Calculated properties

Sn(SiH3)⁺(g) → Sn(g) + SiH3⁺(g)
functional: ωB97M-V//ωB97X-D3(BJ)
remark: not checked against measurements; an atom's spin-orbit lowering may be too small
dissociation energy (T = 0 K): 3.05 eV

Si(001)/SiO2/Hf0.5Zr0.5O2 stack, O atom (bonded to 1 Si at 1.57 Å and 1 Zr at 2.01 Å with an angle of 125°; 0.2 Å into the amorphous Hf0.5Zr0.5O2 from the SiO2/Hf0.5Zr0.5O2 interface nearest the channel's upper face) in a stack
functional: r2SCAN ΔSCF on HSE06 geometries
remark: atoms' shifts narrowly missed their lab check; one small model of the interface; includes this model's interface dipole
O 1s BE shift (vs. mean line inside the a-SiO2 on top of the channel): -1.68 eV

a single Co adatom on Mo(110)
functional: PBEsol
remark: the same calculation in r2SCAN+rVV10 missed its lab check on metal adatoms; functionals disagree on its spin
atomic adsorption energy with respect to the isolated atom (negative means binding): -5.231 eV

amorphous In-Zn oxide (In:Zn = 1:1), O atom (bonded to 4 In; 3.10 Å from the defect) at an O vacancy (charge +2; the missing O was bonded to 4 In; nearest metals In at 2.3 Å, In at 2.3 Å, In at 2.3 Å, In at 2.5 Å and In at 3.3 Å)
functional: HSE06 on r2SCAN geometries
remark: such values missed their lab check; a learned potential made the glass; the structure isn't a minimum in HSE06; includes a lasting rearrangement of the glass
oxygen-17 quadrupolar coupling C_Q: -1.30 MHz

gaseous SeBr, name: selenium monobromide
functional: ωB97X-D3(BJ)
Se partial atomic charge (Hirshfeld): 0.03 e
Br partial atomic charge (Hirshfeld): -0.03 e
Hirshfeld spin population ρ_spin(Se): 0.85
Hirshfeld spin population ρ_spin(Br): 0.15

Si-terminated C54 TiSi2(111) with a flat, clean surface, cut with its top layer 0.33 Å above the next (Ti) layer, primitive surface cell, with a the shortest axis and c the longest
functional: PBEsol + Boltzmann transport
remark: the same calculation in r2SCAN missed its lab check on pure metals
1 - p (0 for a specular surface): 0.478
resistivity increase due to surface scattering times film thickness, per surface, for thick films, averaged over the direction of current flow: 11.64 μΩ cm nm
excess resistivity × film thickness per surface, thick-film limit, for current flow along [1-10]: 12.17 μΩ cm nm
added resistivity times thickness per surface of a thick film (current perpendicular to [1-10]): 11.11 μΩ cm nm
diffuse scattering fraction 1 - p before relaxation (0 for specular scattering): 0.492
dρ/d(1/t) per surface in the thick-film limit for specularity parameter p = 0: 24.38 μΩ cm nm

Al-terminated θ-CuAl2(100) under a thin melt-quenched Al2O3 layer, layer of 52 atoms per nm², mean of 2 samples, cut with its top layer 1.09 Å above the next (Al) layer, 115 Å² surface cell
functional: r2SCAN + Boltzmann transport
remark: this method missed its lab check on pure metals; a learned potential made the layer; the bare face reconstructs in this cell
1 - p (0 for a specular surface): 0.724
resistivity increase due to surface scattering times film thickness, per surface, for thick films, averaged over the direction of current flow: 10.56 μΩ cm nm
excess resistivity × film thickness per surface, thick-film limit, for current flow along [001]: 9.16 μΩ cm nm
excess resistivity × film thickness per surface, thick-film limit, for current flow along [010]: 11.96 μΩ cm nm

dissociation of adsorbed CH3N into adsorbed CH3 and N on the Co/Si-terminated CoSi2(110) surface
functional: rev-vdW-DF2
remark: this method missed its lab check
intrinsic activation energy of the surface step, from the adsorbed reactant: 2.34 eV

H2 adsorbed on Si-terminated TiSi(210) (axes b < c < a)
functional: RPBE//rev-vdW-DF2
remark: the same calculation in rev-vdW-DF2 missed its lab check on binding energies
harmonic ΔG_ads at 200 °C, 10 Pa: 0.83 eV
harmonic ΔG_ads at 300 °C, 10 Pa: 1.03 eV
harmonic ΔG_ads at 400 °C, 10 Pa: 1.22 eV

amorphous HfO2 film surface carrying 6.7 fluorine atoms per nm², etch step *HfF4 + *O + HF(g) + H2O(g) → *HfF4-F + *O-H + H2O(g) (HF splitting its H-F bond over HfF4 and O, with H2O as the proton's relay), initial first coordination shell of one Hf: O at 1.96, 2.03, 2.03 Å and F at 2.16, 2.18, 2.25, 2.43 Å, in-plane cell area 1.19 nm²
functional: HSE06-D3(BJ)//r2SCAN+rVV10
remark: not checked against measurements; one patch of a glass that a learned potential made; one site of one small amorphous model; the surface is metastable, as it has a lower form
coadsorption energy of the two molecules before reaction (negative = bound): -1.85 eV

a 6-atom Ag cluster on bare InP(110), unreacted with the surface
functional: rev-vdW-DF2
remark: the same calculation in r2SCAN+rVV10 missed its lab check; a larger cell may hold a lower, longer shape
energy of the heaped or upright form less the flat-lying form: -0.13 eV

amorphous TiO2 film surface with an areal OH density of 4.1/nm², reaction Ru(EtCp)2 → Ru(EtCp)* + EtCp* (Ru(EtCp)2 = bis(ethylcyclopentadienyl)ruthenium), 1.46 nm² supercell
functional: HSE06-D3(BJ)//r2SCAN+rVV10
remark: not checked against measurements; one patch of a glass that a learned potential made
ΔE_rxn (separated reactants → adsorbed products, surface annealed): 0.58 eV

H-covered Ge(001)-2×1, reaction PH3(g) + H* → PH2* + H2(g) (exchange with a surface group; the two bonds swap partners) at a surface Ge atom, 2.56 nm² cell
functional: r2SCAN+rVV10
zero-point vibrational energy (ZPVE) correction to the barrier height, measured from the adsorbed state: -0.09 eV
zero-point vibrational contribution to the energy of the activated complex, relative to the separated reactants: -0.05 eV
zero-point correction to E_ads before reaction: 0.04 eV
ΔE_ZPE of the overall reaction, from separated reactants to separated products: -0.09 eV

amorphous SiBCN with 8% H (modelled as Si28B24N54C8H10), reaction B-N + HF → B-F + H-N of one molecule with one B-N bond, at one 1.43 Å bond picked as typical, with the attacked B bonded to 3 N, and the leaving N to 3 B at angles of 111° and 123° to the bond
functional: r2SCAN on r2SCAN+rVV10 geometries
remark: the same calculation in r2SCAN+rVV10 missed its lab check on reaction energies; the glass is a bond-switching model; this glass's gap and easiest reactions may be those of defects; the attacked bond doesn't fully break
E(product) − E(empty glass) − E(free molecule): 0.01 eV

gas-phase reaction BH2F → BHF + H
functional: a collision-limit estimate on ωB97M-V//PBE0-D3(BJ) with Lindemann falloff
remark: not checked against measurements
decadic logarithm of the maximum rate coefficient in s⁻¹ at 300 °C in 100 Pa of N2: -28.3

IrSi (Pnma, orthorhombic), hydrogen interstitial migration, along [100], the slowest diffusion direction, tunneling neglected
functional: r2SCAN + harmonic transition-state theory
remark: not checked against measurements
log10 of the diffusion coefficient in m²/s at 100 °C: -13.2
log10 of the diffusion coefficient in m²/s at 400 °C: -10.2
log10 of the diffusion coefficient in m²/s at 800 °C: -8.8
Arrhenius activation energy Ea of diffusion at 400 °C: 0.49 eV
common logarithm of the diffusion frequency factor D₀ in m²/s at 400 °C: -6.5

InGaZnO4 (amorphous, low density, 4.75 g/cm³), Zn atom (bonded to 4 O; 3.67 Å from the defect) at interstitial H (charge -1; as H on metal; nearest metals Ga at 1.6 Å, Ga at 2.0 Å, Ga at 2.8 Å, Zn at 3.3 Å and In at 3.4 Å)
functional: r2SCAN
remark: such values missed their lab check; a learned potential made the glass; usually not the lowest form at this charge
zinc-67 quadrupolar coupling C_Q: 31.5 MHz
asymmetry parameter η of the electric field gradient tensor: 0.64

clean Si0.5Ge0.5(001)-2×1, band of the Si-H stretch of SiH bonded to Ge and two Si (one mode per cell) at the reacting site after the step AsH3(g) → AsH2* + H* (at the two atoms of one dimer (bare Si and bare Si)), cell area 2.5 nm²
functional: rev-vdW-DF2
remark: the product may have lower forms
⟨d⟩ of the stretching bonds: 1.505 Å

an O vacancy in amorphous In-Ga oxide (In:Ga = 1:2), 180-atom sample no. 4
functional: HISS
remark: a learned potential made the glass; not checked against measurements; corrected for the glass's own relaxation
thermodynamic (+2/0) level measured downwards from the conduction band minimum, with the site optimized separately for each charge state: 0.20 eV

otherwise hydrogen-terminated Si(110) surface, reaction SbH3(g) → SbH2* + H* (dissociative adsorption) at two bonded surface atoms (bare Si and bare Si), 1.25 nm² surface cell
functional: r2SCAN+rVV10
zero-point vibrational energy (ZPVE) correction to the barrier height, measured from the adsorbed state: -0.01 eV
zero-point vibrational contribution to the energy of the activated complex, relative to the separated reactants: 0.03 eV
zero-point correction to E_ads before reaction: 0.04 eV
zero-point correction to ΔE_rxn, from the separated reactants to the product: 0.09 eV

3C-SiC (F-43m, cubic), magnesium atom occupying a silicon lattice site, charge state -2, free-carrier scattering neglected
functional: PBEsol (partly with r2SCAN force constants) + T-matrix and Boltzmann transport
remark: the same calculation in r2SCAN missed its lab check on dopants that give free carriers; the defect's scattering is probably a little low; may not be converged in the phonon mesh
concentration of defects at which the phonon thermal conductivity at 300 K falls by 10%: 1.3e+19 cm⁻³
concentration of defects at which the phonon thermal conductivity at 300 K falls by 50%: 2.9e+20 cm⁻³

Ru(0001), with a quarter layer of O in hcp hollows (2×2), C atom (in C7H9; bonded to H and 2 C, and to Ru of the surface; C-C 1.46 Å, C-surface Ru 2.15 Å) of the adsorbed product of the step Ru(EtCp)2 → Ru(EtCp)* + EtCp*, coverage 0.99 per nm²
functional: RPBE ΔSCF on r2SCAN+rVV10 geometries
remark: not checked against measurements; the product may have lower forms
C 1s XPS chemical shift vs. C bonded to H, 2 C and Ru in the free Ru(EtCp)2 molecule (non-hydrogen neighbours at 1.43, 1.43 and 2.18 Å), after addition of the work function of the adsorbate-free surface: -0.96 eV

GaAs (F-43m), slip by 1/2[1-10] on (111), in the shuffle set, with 2×10²⁰ free electrons per cm³
functional: LDA on r2SCAN geometries
remark: not checked against measurements
unstable stacking energy, atoms relaxed only perpendicular to the fault plane: 1144 mJ/m²

rutile SnO2 (P42/mnm, tetragonal), iron atom occupying a tin lattice site, charge -1, spin 5/2, about D2h symmetry, nucleus: O with 2 Sn at 2.04 Å and 1 Fe at 2.05 Å, 2.05 Å from the atom with the most spin, mean of 2 alike
functional: PBEsol on HSE06 geometries
a_iso(¹⁷O): -16.3 MHz
anisotropic part b of the ¹⁷O hyperfine interaction (A∥ = a_iso + 2b): -1.61 MHz
eQV_zz/h at the ¹⁷O nucleus: 5.92 MHz
Voronoi spin population of the atom: 0.102 electrons